Compound	Space group	Case	Method	Remark	Result
Ag2SiS3	P21/c	(001) surface, ending in half a plane of Ag over 2 S, Ag, S, 2 Si, S, Ag, 2 S and 2 Ag, from the bulk band edges	HSE06	-	E_vac − E_VBM 6.08 eV
cubic Ba₂ZnMoO₆	#225	oxygen vacancy (V_{O}), at the chemical potential limit most favorable to the defect	r2SCAN with HSE06 band edges	further charges may be stable	defect formation enthalpy with the Fermi energy at midgap -1.30 eV
wurtzite BeO	-	vacancy–vacancy defect pair (V_{Be}–V_{Be})	HSE06	v_Be–v_Be(+2) can rearrange into a lower defect; v_Be–v_Be can rearrange into a lower defect	association energy (positive means attraction) for Fermi energy at the valence band edge -0.27 eV
rhombohedral Ga₃O₃(PO₄)	#160	magnesium dopant on a gallium site (Mg_{Ga})	HSE06	further charges may be stable	acceptor level (0/1−) above Ev 1.14 eV; acceptor level (0/1−) below Ec 4.29 eV